DFT results

* ZrTi (No. 51): r2SCAN occupation n_4d per Zr atom 3.3, occupied Zr 4d band centre relative to EF -1.62 eV, occupation n_3d per Ti atom 2.8, occupied Ti 3d band centre relative to EF -1.33 eV
* C30H18O6 (No. 2): r2SCAN+rVV10 occupation n_2p per C atom 2.7, occupied C 2p band center relative to the valence band maximum -5.39 eV, occupation n_1s per H atom 0.7, occupied H 1s band center relative to the valence band maximum -7.15 eV, occupation n_2p per O atom 4.1, occupied O 2p band center relative to the valence band maximum -6.09 eV
* Pd6Zn2Bi (No. 12): r2SCAN occupation n_6p per Bi atom 3.2, occupied Bi 6p band centre relative to EF -3.98 eV
* BaAgF4 (No. 63): r2SCAN occupation n_4d per Ag atom 9.4, occupied Ag 4d band centre relative to EF -3.00 eV, occupation n_5p per Ba atom 5.9, occupied Ba 5p band centre relative to EF -11.36 eV, occupation n_2p per F atom 5.7, occupied F 2p band centre relative to EF -3.89 eV
* Co2AgZn9 (No. 123): r2SCAN occupation n_3d per Co atom 8.1, occupied Co 3d band centre relative to EF -2.00 eV, occupation n_4d per Ag atom 9.8, occupied Ag 4d band centre relative to EF -5.78 eV, occupation n_3d per Zn atom 10, occupied Zn 3d band centre relative to EF -7.91 eV
* C14H32N2O8P2 (No. 2): r2SCAN+rVV10 occupation n_2p per C atom 2.6, occupied C 2p band center relative to the valence band maximum -5.41 eV, occupation n_1s per H atom 0.7, occupied H 1s band center relative to the valence band maximum -5.38 eV, occupation n_3p per P atom 3.3, occupied P 3p band center relative to the valence band maximum -2.63 eV
* Ba3CaFe2O9 (No. 194): r2SCAN+U occupation n_5p per Ba atom 5.9, occupied Ba 5p band center relative to the valence band maximum -10.69 eV, occupation n_3d per Fe atom 5.6, occupied Fe 3d band center relative to the valence band maximum -5.22 eV, occupation n_2p per O atom 5.1, occupied O 2p band center relative to the valence band maximum -2.02 eV
* HfPdGe (No. 189): r2SCAN occupation n_5d per Hf atom 3.0, occupied Hf 5d band centre relative to EF -2.71 eV, occupation n_4d per Pd atom 9.2, occupied Pd 4d band centre relative to EF -3.76 eV, occupation n_4s per Ge atom 1.3, occupied Ge 4s band centre relative to EF -9.54 eV